formula, symmetry, theory, energy at which direct absorption first reaches 1 per micrometre [eV], theoretical absorption edge offset above E_g [eV], energy at which direct absorption first reaches 10 per micrometre [eV], α at 589 nm (direct transitions only) [per μm], ideal solar cell efficiency for a 0.5 μm thick absorber with direct absorption only [%]
triclinic C₁₁H₂₃FeN₂SSi₂, P1̄, r²SCAN+rVV10 shifted to the HSE06 gap, 3.25, 0.03, 3.82, 0.00, 2.0
trigonal Tl₃PbZn₂F₉, P3̄m1, r²SCAN shifted to the HSE06 gap, 4.99, 0.06, 5.56, 0.00, 0.0
tetragonal RbLi₂H₃, I4/mmm, r²SCAN shifted to the HSE06 gap, 5.14, 1.38, 5.22, 0.00, 0.0
trigonal CsBaCrH₆, P3m1, r²SCAN shifted to the HSE06 gap, 4.36, 0.15, 4.98, 0.00, 0.0
Ba2CeCo2O6, C2/m, r²SCAN+U shifted to the HSE06 gap, 2.91, 0.14, 3.15, 0.00, 5.2
orthorhombic BaSr₂WN₄, Pmn2₁, r²SCAN shifted to the HSE06 gap, 3.52, 0.42, 3.76, 0.00, 1.5
orthorhombic ZnFeF₅·2H₂O, Imma, r²SCAN+U shifted to the HSE06 gap, 4.87, 0.14, 5.48, 0.00, 0.0
tetragonal CaMg₆MnO₈, P4/mmm, r²SCAN+U shifted to the HSE06 gap, 4.61, 1.55, 6.11, 0.00, 0.1